Simulation summary

compound, symmetry, system, functional, remark, result
Ba2TiNbO6, P4/mmm, "point defect La_{Ba}, on 1 of 6 sublattice sites", DFT-PBE, -, "cell parameter a 4.074 Å; c 8.136 Å; ⟨d_NN⟩ (dopant site, 12-fold coordination) 2.832 Å; relative variation of the volume per atom -0.636 %"
HfTiS2Se2, Pm, "point defect P_{S} (next to 2 Hf and 1 Ti), on 1 of 8 sublattice sites", SevenNet-l3i5 (machine-learned potential), doubtful: it includes the strain energy of another functional's geometry, substitutional energy 2.05 eV
Bi3TeSe2, P3m1, -, rev-vdW-DF2, -, cell parameter a 4.317 Å; c 23.38 Å
TiWC, P3m1, -, DFT-PBEsol, -, cell parameter a 2.983 Å; c 4.793 Å; density 10.96 g cm⁻³; nearest-neighbor distance averaged over all atoms 2.105 Å; minimum atomic pair distance r_min 2.099 Å